Q: What does r2SCAN give for rhombohedral LaOF?
A: The mean phonon frequency (La) is 145 cm-1, the mean phonon frequency (O) is 363 cm-1 and the mean phonon frequency (F) is 250 cm-1.

Task: estimate the r2SCAN result for Ag₂MnSnS₄ in No. 82.
Answer: mean phonon frequency (Ag) 65 cm-1, mean phonon frequency (Mn) 158 cm-1, mean phonon frequency (Sn) 141 cm-1 and mean phonon frequency (S) 242 cm-1

Q: What does r²SCAN+rVV10 give for CaAgTaS₄ in No. 63?
A: The mean phonon frequency (Ag) is 68 cm-1, the mean phonon frequency (Ca) is 174 cm-1, the mean phonon frequency (Ta) is 146 cm-1 and the mean phonon frequency (S) is 237 cm-1.

Task: estimate the r2SCAN result for KNbO(P₂O₇) in No. 14.
Answer: mean phonon frequency (K) 103 cm-1, mean phonon frequency (Nb) 256 cm-1, mean phonon frequency (P) 647 cm-1 and mean phonon frequency (O) 501 cm-1

Task: estimate the r²SCAN+U+rVV10 result for FeTa₂F₁₂ in No. 2.
Answer: mean phonon frequency (Fe) 217 cm-1, mean phonon frequency (Ta) 177 cm-1 and mean phonon frequency (F) 321 cm-1

Task: estimate the r2SCAN result for SrTcO₃ in No. 62.
Answer: mean phonon frequency (Sr) 129 cm-1, mean phonon frequency (Tc) 255 cm-1 and mean phonon frequency (O) 410 cm-1

Q: What does r²SCAN+U give for CoGaRhO₄ in No. 91?
A: The mean phonon frequency (Co) is 208 cm-1, the mean phonon frequency (Ga) is 235 cm-1, the mean phonon frequency (Rh) is 267 cm-1 and the mean phonon frequency (O) is 490 cm-1.

Task: estimate the r²SCAN+U result for BiFe₂InO₆ in No. 146.
Answer: mean phonon frequency (Bi) 101 cm-1, mean phonon frequency (Fe) 246 cm-1, mean phonon frequency (In) 161 cm-1 and mean phonon frequency (O) 395 cm-1

Q: What does r2SCAN give for BaCa3F8 in Pm-3m?
A: The mean phonon frequency (Ba) is 128 cm-1, the mean phonon frequency (Ca) is 206 cm-1 and the mean phonon frequency (F) is 250 cm-1.

Q: What does r²SCAN+rVV10 give for ZrSe₂S in No. 11?
A: The mean phonon frequency (Zr) is 185 cm-1, the mean phonon frequency (Se) is 152 cm-1 and the mean phonon frequency (S) is 247 cm-1.

Q: What does r2SCAN give for CuGe₂P₃ in No. 44?
A: The mean phonon frequency (Cu) is 160 cm-1, the mean phonon frequency (Ge) is 191 cm-1 and the mean phonon frequency (P) is 312 cm-1.

Task: estimate the r²SCAN+U result for Sr₂MnWO₆ in No. 14.
Answer: mean phonon frequency (Sr) 129 cm-1, mean phonon frequency (Mn) 199 cm-1, mean phonon frequency (W) 192 cm-1 and mean phonon frequency (O) 406 cm-1

Q: What does r2SCAN give for IrPS in P213?
A: The mean phonon frequency (Ir) is 168 cm-1, the mean phonon frequency (P) is 397 cm-1 and the mean phonon frequency (S) is 360 cm-1.

Q: What does r²SCAN+U give for CaMnO3 in R-3?
A: The mean phonon frequency (Ca) is 234 cm-1, the mean phonon frequency (Mn) is 332 cm-1 and the mean phonon frequency (O) is 443 cm-1.

Q: What does r²SCAN+rVV10 give for Cs₂S₂ in No. 71?
A: The mean phonon frequency (Cs) is 58 cm-1 and the mean phonon frequency (S) is 182 cm-1.

Q: What does r2SCAN give for LaCuS2 in P21/c?
A: The mean phonon frequency (La) is 113 cm-1, the mean phonon frequency (Cu) is 105 cm-1 and the mean phonon frequency (S) is 230 cm-1.